Relaxed structures from a DFT study of Ga on B's site at the perfect screw dislocation in BN (F-43m)

They can include metastable forms and reference structures, such as a clean host or a free molecule. Learned potentials proposed many of the starting structures, and made any amorphous part.

The defect in the perfect supercell (B287GaN288, charge -2), relaxed in r2SCAN:
576
Lattice="13.2641 -12.5055 0 13.2641 12.5055 0 0 0 10.2107" pbc="T T T"
N 13.264 -10.942 0.001
B 14.736 -10.424 0.001
N 10.316 -8.853 0.001
N 14.733 -8.861 0.001
B 11.789 -8.335 0.001
B 16.204 -8.344 0.001
N 7.369 -6.77 0
N 11.787 -6.773 0.001
N 16.199 -6.78 0.002
B 8.842 -6.251 0
B 13.259 -6.254 0.001
B 17.665 -6.264 0.005
N 8.842 -4.689 0
N 13.258 -4.691 0.001
N 17.641 -4.694 0.019
B 5.896 -4.167 0
B 10.315 -4.169 0
B 14.728 -4.17 0.002
B 19.1 -4.182 0.011
N 5.896 -2.605 0
N 10.316 -2.607 0
N 14.734 -2.607 0.001
N 23.583 -2.603 0.004
B 2.95 -2.085 0
B 7.37 -2.085 0
B 11.789 -2.086 0
B 16.207 -2.084 0.001
B 20.626 -2.025 0.011
N 2.949 -0.522 0
N 7.37 -0.523 0
N 11.791 -0.524 0
N 16.21 -0.521 0
N 20.621 -0.479 0.018
N 25.058 -0.517 0.001
B 0.002 0 0.001
B 4.422 -0.002 0
B 8.843 -0.003 0
B 13.264 -0.003 0
B 17.683 0.003 0.001
B 22.109 0.022 0.005
N 4.421 1.56 0
N 8.844 1.559 0
N 13.266 1.56 0
N 17.684 1.566 0.001
N 22.107 1.577 0.002
B 5.895 2.08 0.001
B 10.319 2.078 0
B 14.739 2.083 0
B 19.157 2.093 0.002
B 23.583 2.093 0.001
N 5.893 3.641 0.001
N 10.321 3.639 0.001
N 14.74 3.646 0
N 19.158 3.654 0.001
B 7.369 4.163 0.001
B 11.794 4.162 0.001
B 16.213 4.169 0
B 20.632 4.174 0.001
N 7.367 5.728 0.004
N 11.797 5.726 0.002
N 16.215 5.732 0
B 8.87 6.217 0.041
B 13.27 6.25 0.001
B 17.687 6.255 0
N 13.273 7.814 0.001
N 17.688 7.817 0
B 10.357 8.322 0.041
B 14.744 8.336 0
N 14.741 9.9 0
B 11.794 10.423 0.002
N 8.951 7.739 0.178
B 12.527 -10.421 1.277
N 12.525 -8.858 1.277
N 16.946 -8.861 1.277
B 9.579 -8.333 1.277
B 13.997 -8.339 1.277
N 9.578 -6.772 1.277
N 13.995 -6.776 1.278
N 18.417 -6.778 1.277
B 6.632 -6.25 1.277
B 11.051 -6.252 1.277
B 15.465 -6.256 1.279
N 6.633 -4.688 1.276
N 11.05 -4.69 1.277
N 15.459 -4.691 1.282
N 19.893 -4.695 1.277
B 8.105 -4.168 1.276
B 12.523 -4.17 1.277
B 16.926 -4.171 1.285
B 21.389 -4.183 1.325
N 3.687 -2.605 1.276
N 8.106 -2.606 1.276
N 12.525 -2.607 1.277
N 16.942 -2.605 1.279
N 21.373 -2.602 1.277
B 5.16 -2.084 1.276
B 9.579 -2.086 1.276
B 13.998 -2.086 1.277
B 18.418 -2.082 1.278
B 22.846 -2.081 1.279
N 0.74 -0.521 1.277
N 5.159 -0.522 1.276
N 9.58 -0.524 1.276
N 14 -0.523 1.276
N 18.419 -0.516 1.279
N 22.844 -0.515 1.277
B 2.212 -0.001 1.277
B 6.633 -0.002 1.277
B 11.055 -0.004 1.276
B 15.474 -0.001 1.277
B 19.89 0.021 1.285
B 24.319 0.002 1.277
N 2.211 1.562 1.277
N 6.633 1.559 1.277
N 11.056 1.557 1.276
N 15.475 1.563 1.276
N 19.891 1.578 1.282
N 24.318 1.566 1.277
B 3.684 2.082 1.277
B 8.107 2.079 1.277
B 12.53 2.079 1.276
B 16.948 2.086 1.277
B 21.368 2.093 1.279
N 8.108 3.64 1.278
N 12.532 3.642 1.277
N 16.949 3.649 1.276
N 21.369 3.654 1.278
B 9.589 4.148 1.287
B 5.156 4.164 1.277
B 14.005 4.166 1.276
B 18.422 4.173 1.277
N 9.598 5.693 1.299
N 14.007 5.729 1.277
N 18.423 5.734 1.276
B 6.63 6.248 1.278
B 11.07 6.24 1.287
B 15.48 6.252 1.276
N 11.094 7.81 1.299
N 15.481 7.816 1.276
B 12.549 8.334 1.287
B 16.952 8.338 1.276
N 12.534 9.9 1.278
B 14.005 10.422 1.277
N 13.264 -10.942 2.553
B 14.737 -10.422 2.553
N 10.315 -8.856 2.553
N 14.736 -8.859 2.553
B 11.788 -8.337 2.553
B 16.209 -8.339 2.553
N 7.368 -6.771 2.553
N 11.787 -6.774 2.553
N 16.207 -6.776 2.553
B 8.841 -6.251 2.553
B 13.259 -6.254 2.554
B 17.681 -6.255 2.554
N 8.841 -4.689 2.553
N 13.257 -4.691 2.554
N 17.678 -4.691 2.554
B 5.897 -4.167 2.553
B 10.314 -4.169 2.553
B 14.729 -4.17 2.555
B 19.155 -4.17 2.553
N 5.897 -2.605 2.553
N 10.316 -2.607 2.553
N 14.734 -2.606 2.554
N 19.157 -2.605 2.552
N 23.585 -2.606 2.555
B 2.951 -2.084 2.553
B 7.37 -2.085 2.553
B 11.789 -2.087 2.553
B 16.208 -2.084 2.554
B 20.632 -2.081 2.554
N 2.95 -0.521 2.553
N 7.37 -0.523 2.553
N 11.791 -0.525 2.552
N 16.209 -0.52 2.554
N 20.631 -0.515 2.554
N 25.056 -0.521 2.553
B 0.001 0 2.553
B 4.423 -0.001 2.553
B 8.844 -0.004 2.553
B 13.264 -0.003 2.553
B 17.683 0.002 2.554
B 22.106 0.004 2.554
N 4.422 1.562 2.553
N 8.845 1.557 2.553
N 13.266 1.559 2.552
N 17.684 1.566 2.554
N 22.105 1.567 2.553
B 5.896 2.082 2.553
B 10.321 2.074 2.555
B 14.739 2.082 2.553
B 19.157 2.092 2.555
B 23.58 2.086 2.553
N 5.895 3.644 2.553
N 10.325 3.63 2.557
N 14.741 3.645 2.552
N 19.158 3.654 2.554
B 7.37 4.163 2.553
B 11.798 4.159 2.555
B 16.214 4.169 2.553
B 20.632 4.173 2.554
N 7.371 5.727 2.554
N 11.803 5.722 2.557
N 16.216 5.732 2.552
B 8.85 6.239 2.563
B 13.275 6.248 2.555
B 17.688 6.255 2.553
N 8.849 7.81 2.584
N 13.282 7.813 2.557
N 17.689 7.817 2.552
B 10.331 8.334 2.563
B 14.749 8.336 2.555
N 14.743 9.9 2.553
B 11.795 10.421 2.553
B 12.526 -10.421 3.829
N 12.525 -8.858 3.829
N 16.947 -8.86 3.829
B 9.578 -8.335 3.829
B 13.999 -8.338 3.829
N 9.577 -6.773 3.829
N 13.997 -6.775 3.829
N 18.42 -6.776 3.829
B 11.05 -6.253 3.829
B 15.47 -6.254 3.829
B 6.632 -6.25 3.829
N 6.633 -4.688 3.829
N 11.05 -4.69 3.829
N 15.469 -4.691 3.829
N 19.894 -4.691 3.829
B 8.105 -4.168 3.829
B 12.522 -4.17 3.829
B 16.944 -4.17 3.829
B 21.375 -4.173 3.829
N 3.688 -2.605 3.829
N 8.106 -2.606 3.829
N 12.524 -2.607 3.829
N 16.945 -2.605 3.829
N 21.37 -2.604 3.829
B 5.16 -2.084 3.829
B 9.579 -2.086 3.829
B 13.998 -2.085 3.829
B 18.42 -2.084 3.829
B 22.845 -2.084 3.829
N 0.739 -0.521 3.829
N 5.16 -0.522 3.829
N 9.581 -0.525 3.829
N 14 -0.523 3.829
N 18.42 -0.519 3.829
N 22.844 -0.519 3.829
B 2.212 0 3.829
B 6.633 -0.002 3.829
B 11.055 -0.006 3.829
B 15.473 0 3.829
B 19.894 0.004 3.829
B 24.318 0.001 3.829
N 2.211 1.562 3.829
N 6.633 1.56 3.829
N 11.058 1.553 3.829
N 15.475 1.563 3.829
N 19.894 1.568 3.829
N 24.317 1.564 3.829
B 3.685 2.083 3.829
B 8.108 2.079 3.829
B 12.531 2.077 3.829
B 16.948 2.086 3.829
B 21.368 2.088 3.829
N 8.109 3.641 3.829
N 12.534 3.639 3.829
N 16.949 3.649 3.829
N 21.368 3.651 3.829
B 5.158 4.166 3.829
B 9.586 4.155 3.829
B 14.007 4.164 3.829
B 18.422 4.173 3.829
N 9.589 5.718 3.829
N 14.01 5.727 3.829
N 18.423 5.735 3.829
B 6.631 6.25 3.829
B 11.064 6.245 3.829
B 15.482 6.252 3.829
N 11.068 7.811 3.829
N 15.485 7.815 3.829
B 12.541 8.335 3.829
B 16.954 8.338 3.829
N 12.533 9.899 3.829
B 14.006 10.421 3.829
N 13.264 -10.943 5.105
B 14.737 -10.422 5.105
N 10.315 -8.856 5.105
N 14.736 -8.859 5.105
B 11.788 -8.337 5.105
B 16.209 -8.339 5.105
N 7.368 -6.771 5.105
N 11.787 -6.774 5.105
N 16.207 -6.776 5.105
B 8.841 -6.251 5.105
B 13.259 -6.254 5.104
B 17.681 -6.255 5.104
N 8.841 -4.689 5.105
N 13.257 -4.691 5.104
N 17.678 -4.691 5.104
B 5.897 -4.167 5.106
B 10.314 -4.169 5.105
B 14.729 -4.17 5.103
B 19.155 -4.17 5.104
N 5.897 -2.605 5.105
N 10.316 -2.607 5.106
N 14.734 -2.606 5.104
N 19.157 -2.605 5.106
N 23.585 -2.606 5.104
B 2.951 -2.084 5.105
B 7.37 -2.085 5.105
B 11.789 -2.087 5.106
B 16.208 -2.084 5.104
B 20.633 -2.081 5.105
N 2.95 -0.521 5.105
N 7.37 -0.523 5.105
N 11.791 -0.525 5.106
N 16.209 -0.52 5.104
N 20.631 -0.515 5.104
N 25.056 -0.521 5.105
B 0.001 0 5.105
B 4.423 -0.001 5.105
B 8.844 -0.004 5.105
B 13.264 -0.003 5.106
B 17.683 0.002 5.104
B 22.106 0.004 5.105
N 4.422 1.562 5.105
N 8.845 1.557 5.105
N 13.266 1.559 5.106
N 17.684 1.566 5.104
N 22.105 1.567 5.105
B 5.896 2.082 5.105
B 10.321 2.074 5.103
B 14.739 2.082 5.106
B 19.156 2.093 5.103
B 23.58 2.086 5.105
N 5.895 3.644 5.105
N 10.325 3.631 5.101
N 14.741 3.645 5.106
N 19.157 3.654 5.104
B 7.37 4.163 5.105
B 11.798 4.159 5.103
B 16.214 4.169 5.106
B 20.632 4.173 5.105
N 7.371 5.727 5.103
N 11.803 5.722 5.101
N 16.215 5.732 5.106
B 8.85 6.239 5.095
B 13.275 6.249 5.103
B 17.688 6.255 5.106
N 8.849 7.81 5.074
N 13.282 7.813 5.101
N 17.689 7.817 5.106
B 10.331 8.334 5.095
B 14.749 8.336 5.104
N 14.743 9.9 5.105
B 11.795 10.421 5.105
B 21.389 -4.183 6.334
B 12.527 -10.421 6.381
N 12.525 -8.858 6.381
N 16.946 -8.861 6.381
B 9.578 -8.333 6.381
B 13.997 -8.339 6.381
N 9.578 -6.772 6.381
N 13.995 -6.776 6.38
N 18.417 -6.778 6.381
B 6.632 -6.25 6.382
B 11.051 -6.252 6.381
B 15.465 -6.256 6.379
N 6.633 -4.688 6.382
N 11.05 -4.69 6.381
N 15.459 -4.691 6.376
N 19.893 -4.695 6.381
B 8.105 -4.168 6.382
B 12.523 -4.17 6.381
B 16.926 -4.171 6.373
N 3.687 -2.605 6.382
N 8.106 -2.606 6.382
N 12.525 -2.607 6.382
N 16.942 -2.605 6.379
N 21.373 -2.602 6.381
B 5.16 -2.084 6.382
B 9.579 -2.086 6.382
B 13.998 -2.086 6.381
B 18.418 -2.082 6.38
B 22.846 -2.081 6.38
N 0.74 -0.521 6.381
N 5.159 -0.522 6.381
N 9.58 -0.524 6.382
N 14 -0.523 6.382
N 18.418 -0.516 6.379
N 22.844 -0.515 6.381
B 2.212 -0.001 6.381
B 6.633 -0.002 6.381
B 11.055 -0.004 6.382
B 15.474 -0.001 6.381
B 19.89 0.021 6.373
B 24.319 0.002 6.381
N 2.211 1.562 6.381
N 6.633 1.559 6.381
N 11.056 1.557 6.382
N 15.475 1.563 6.382
N 19.891 1.578 6.376
N 24.317 1.566 6.381
B 3.684 2.082 6.381
B 8.107 2.079 6.381
B 12.53 2.079 6.382
B 16.948 2.086 6.381
B 21.368 2.094 6.379
N 8.108 3.64 6.38
N 12.532 3.642 6.381
N 16.949 3.649 6.382
N 21.369 3.654 6.38
B 9.589 4.148 6.371
B 5.156 4.164 6.381
B 14.005 4.166 6.382
B 18.422 4.173 6.381
N 9.598 5.694 6.359
N 14.007 5.729 6.381
N 18.423 5.734 6.382
B 6.63 6.248 6.38
B 11.071 6.24 6.372
B 15.48 6.252 6.382
N 11.095 7.81 6.359
N 15.481 7.816 6.382
B 12.549 8.334 6.371
B 16.952 8.338 6.382
N 12.534 9.9 6.38
B 14.005 10.422 6.381
N 8.951 7.739 7.48
N 17.641 -4.694 7.64
B 19.1 -4.182 7.647
B 20.625 -2.025 7.647
N 20.621 -0.479 7.639
B 8.87 6.218 7.617
B 10.358 8.322 7.617
N 13.264 -10.942 7.658
B 14.736 -10.424 7.658
N 10.316 -8.853 7.657
N 14.733 -8.861 7.657
B 11.789 -8.335 7.658
B 16.204 -8.344 7.657
N 7.368 -6.77 7.658
N 11.787 -6.773 7.658
N 16.199 -6.78 7.656
B 8.842 -6.251 7.658
B 13.259 -6.254 7.657
B 17.666 -6.264 7.653
N 8.842 -4.689 7.658
N 13.258 -4.691 7.657
B 5.896 -4.167 7.658
B 10.315 -4.169 7.658
B 14.728 -4.17 7.656
N 5.896 -2.605 7.658
N 10.316 -2.607 7.658
N 14.734 -2.607 7.657
N 19.153 -2.602 7.66
N 23.582 -2.603 7.654
B 2.95 -2.085 7.658
B 7.369 -2.085 7.658
B 11.789 -2.086 7.658
B 16.207 -2.084 7.657
N 2.949 -0.522 7.658
N 7.37 -0.523 7.658
N 11.791 -0.524 7.658
N 16.21 -0.521 7.658
N 25.058 -0.517 7.657
B 0.002 0 7.657
B 4.422 -0.002 7.658
B 8.843 -0.003 7.658
B 13.264 -0.003 7.658
B 17.683 0.003 7.657
B 22.109 0.022 7.653
N 4.421 1.56 7.658
N 8.844 1.559 7.658
N 13.266 1.56 7.658
N 17.684 1.566 7.657
N 22.107 1.577 7.656
B 5.895 2.08 7.657
B 10.319 2.078 7.659
B 14.739 2.083 7.658
B 19.156 2.094 7.656
B 23.582 2.093 7.657
N 5.893 3.641 7.657
N 10.321 3.639 7.657
N 14.74 3.646 7.658
N 19.158 3.654 7.657
B 7.369 4.162 7.657
B 11.794 4.163 7.657
B 16.213 4.169 7.658
B 20.632 4.174 7.658
N 7.367 5.728 7.654
N 11.798 5.726 7.656
N 16.215 5.732 7.658
B 13.27 6.25 7.658
B 17.687 6.255 7.658
N 13.273 7.814 7.657
N 17.688 7.817 7.658
B 14.744 8.336 7.658
N 14.741 9.9 7.658
B 11.794 10.422 7.657
B 12.529 -10.416 8.934
N 12.527 -8.855 8.934
N 16.938 -8.871 8.934
B 9.579 -8.332 8.934
B 13.998 -8.338 8.934
N 9.578 -6.771 8.934
N 13.995 -6.775 8.934
N 18.39 -6.81 8.934
B 11.051 -6.252 8.935
B 15.465 -6.256 8.934
B 19.845 -6.287 8.934
B 6.632 -6.25 8.934
N 19.682 -4.766 8.934
N 6.633 -4.688 8.934
N 11.051 -4.69 8.934
N 15.46 -4.692 8.934
B 8.106 -4.168 8.934
B 12.523 -4.169 8.935
B 16.925 -4.171 8.935
Ga 21.367 -4.167 8.934
N 3.687 -2.605 8.934
N 8.106 -2.606 8.934
N 12.525 -2.607 8.934
N 16.941 -2.606 8.934
N 21.369 -2.379 8.934
B 5.16 -2.084 8.934
B 9.579 -2.086 8.934
B 13.998 -2.086 8.935
B 18.417 -2.081 8.934
B 22.858 -2.026 8.935
N 0.738 -0.522 8.934
N 5.159 -0.522 8.934
N 9.58 -0.524 8.934
N 14.001 -0.523 8.934
N 18.42 -0.515 8.934
N 22.866 -0.479 8.935
B 2.21 -0.002 8.934
B 6.633 -0.002 8.934
B 11.054 -0.004 8.934
B 15.474 -0.001 8.934
B 19.889 0.022 8.934
B 24.328 0.02 8.934
N 2.208 1.559 8.934
N 6.633 1.56 8.934
N 11.056 1.558 8.934
N 15.475 1.563 8.934
N 19.893 1.578 8.934
N 24.324 1.576 8.935
B 3.68 2.077 8.934
B 8.107 2.081 8.934
B 12.529 2.08 8.934
B 16.948 2.086 8.934
B 21.369 2.095 8.934
N 8.107 3.644 8.934
N 12.531 3.643 8.934
N 16.949 3.649 8.934
N 21.369 3.654 8.934
B 5.143 4.15 8.934
B 9.584 4.161 8.934
B 14.004 4.166 8.934
B 18.422 4.173 8.934
N 9.587 5.726 8.934
N 14.005 5.73 8.934
N 18.423 5.734 8.934
B 11.061 6.247 8.934
B 15.478 6.252 8.934
N 11.061 7.809 8.934
N 15.48 7.816 8.934
B 12.534 8.335 8.934
B 16.952 8.338 8.934
N 12.53 9.899 8.934
B 14.003 10.421 8.934
N 19.153 -2.602 10.209
